Calculated properties

compound  symmetry  system  method  remark  E_surf [J/m²]
PdS₂O₇  I4/m  (210) facet  r2SCAN+rVV10  -  0.12
Sc₆Ni₈Ru₈Si₇  Fm-3m  (331) facet, NSP calculation  DFT (r2SCAN)  -  2.22
Ba2MgSe4  C222  (201) surface  r2SCAN+rVV10  -  0.41
Mg₂HfSe₄  Cmmm  (010) facet  r2SCAN+rVV10  -  0.53
Na₂SrGe  Fm-3m  (100) facet  DFT (r2SCAN)  -  0.28
vacancy-ordered double perovskite Cs2SnBr6  Fm-3m  (110) surface  r2SCAN+rVV10  -  0.20
KMnP  P6₃/mmc  (11-24) facet  DFT (r2SCAN)  -  0.42
Cr₃Mn₂  I4/mmm  (103) facet  r2SCAN+rVV10  -  2.54
LuVRu4Sn2  P4/mmm  (100) surface  DFT (r2SCAN)  -  1.98
CrSBr  Pmmn  (001) facet  r2SCAN+rVV10  -  0.13
Cu12GeV4S16  R3m  (21-31) surface  DFT (r2SCAN)  may be polar  0.37
Mg₆Sb₃P  Ia-3  (111) facet  r2SCAN+rVV10  -  0.53